| Compound | Space group | System | Functional | Remark | Result |
|---|---|---|---|---|---|
| Ba2Sr2SeTe3 | Cmmm | - | r2SCAN | doubtful | electron band mass 0.38 m₀ |
| HfTeSe4 | C2/m | sheet, 3 layers | HSE06+D3 | - | E_vac − E_VBM 5.7 eV |
| BaNiRuGe2 | I-4m2, No. 119 | Mn replacing Ru, 1 out of 5 | r2SCAN | - | energy of substitution 1.4 eV |
| Ti4Si2CdSb5 | Cm, No. 8 | dopants on mutually distant sites | PET-OMat-S (machine-learned potential) | - | binding energy E_b of the defect pair (negative for attraction) -0.092 eV |
| MnNi6Zn | P4/mmm, No. 123 | Al replacing Zn, 1 out of 4 | r2SCAN | - | DOS near E_F (about ±0.4 eV) 0.680 states/eV per atom; spin polarization near the Fermi level -40.28 %; net spin magnetic moment per cell 26.29 μB; maximum local spin moment 3.561 μB |
| TaFePt14 | P4/mmm | neutral Pt vacancy (site 1 of 5), 32-atom cell | PBEsol | - | DOS near E_F (about ±0.4 eV) 1.037 states/eV per atom; spin polarization near the Fermi level -4.73 %; net spin magnetic moment per cell 9.197 μB; maximum local spin moment 3.364 μB |
| SrCuGaN(100) | P4/nmm, No. 129 | film thickness 11.2 Å | PET-OMat-S (machine-learned potential) | - | surface formation energy 0.8 J m-2 |
| Ti2HfNb2C5 | R3m, No. 160 | neutral Nb on the Ti site (site 2 of 2), 40-atom supercell, referenced to the pure elements | r2SCAN | - | ΔE_f 0.5 eV |